First-principles data

At the r2SCAN+rVV10 level, a slab model of the monoclinic HfO₂ (100) surface (P21/c, free-standing, 6 cation layers) (biaxially strained by -3%, no adsorbates) (remark: the same calculation in HSE06 missed its lab check; the k-mesh can miss a band edge) shows an ionization energy (IE) from the bulk VBM to the mean vacuum level of the two faces of 7.85 eV.